Computed values

RPBE//r2SCAN+rVV10 predicts that AlN(10-10), with one F on each top Al and one H on each top N, after replacing 4.3 N per nm² by 3 F each (0.93 nm² cell) (remark: a rebuilt layer, which a real surface needn't reach) has a modification-induced vacuum level shift, measured against the potential deep inside the slab of 0.26 eV.

HSE06//r2SCAN+rVV10 predicts that a rearranged fluorinated (1̄11)-oriented monoclinic HfO₂ surface with F, after adsorption of 1.5 × 10¹⁴ HF molecules/cm² (surface unit cell of 1.31 nm²) (remark: a rebuilt layer, which a real surface needn't reach) has a modification-induced vacuum level shift, measured against the potential deep inside the slab of -0.32 eV.

rev-vdW-DF2//r2SCAN+rVV10 predicts that Ge(110), with one H on each top Ge atom, after adsorbing 8.8 H per nm² (1.36 nm² cell) (remark: a rebuilt layer, which a real surface needn't reach; r2SCAN+rVV10 missed its lab check on level shifts) has a modification-induced vacuum level shift, measured against the potential deep inside the slab of 0.06 eV.

RPBE//r2SCAN+rVV10 predicts that the F-terminated α-cristobalite SiO₂(101) surface (4.9 F/nm²) after replacement of 1.8 O atoms per nm² with 2 F each (surface unit cell of 1.63 nm²) has a modification-induced vacuum level shift, measured against the potential deep inside the slab of 0.09 eV.

rev-vdW-DF2//r2SCAN+rVV10 predicts that a reconstruction of the clean β-phase Si₃N₄ (0001) face, with 2.7 N removed per nm² and 3 Br put in place of each (surface unit cell of 1.50 nm²) (remark: a rebuilt layer, which a real surface needn't reach) has a modification-induced vacuum level shift, measured against the potential deep inside the slab of -0.05 eV.

HSE06//r2SCAN+rVV10 predicts that a reconstruction of the F-bearing fluorinated (101̄0) face of hexagonal wurtzite ZnO, with 4.5 O removed per nm² and 2 F put in place of each (surface unit cell of 1.34 nm²) (remark: a rebuilt layer, which a real surface needn't reach) has a modification-induced vacuum level shift, measured against the potential deep inside the slab of -0.10 eV.

r2SCAN+rVV10 gives Y₂O₃(111) (bixbyite phase, hydroxylated, 3.1 μ-OH/nm²) + 3.1 adsorbed HCl/nm² (surface unit cell of 1.94 nm²) (remark: a rebuilt layer, which a real surface needn't reach) a modification-induced vacuum level shift, measured against the potential deep inside the slab of 0.91 eV.